Simulation summary

Q: What does PET-MAD-S 1.6 (machine-learned potential) give for W2BC2 (Imm2) (remark: doubtful: the cell and its end members may not have kept one structure)?
A: The W₂B₃–W₂C₃ mixing energy (Imm2 endmembers as reference) is 8.554 meV/atom.

Task: estimate the r²SCAN result for W2B2C (Imm2) (remark: doubtful: the cell and its end members may not have kept one structure).
Answer: W₂B₃–W₂C₃ mixing energy (Imm2 endmembers as reference) 272.2 meV/atom